## intermetallic NbMo5 (Cmmm), on the lattice of VMo5
OFR2 results
electronic DOS in a window of about ±0.2 eV centered on the Fermi energy: 0.511 states/eV per atom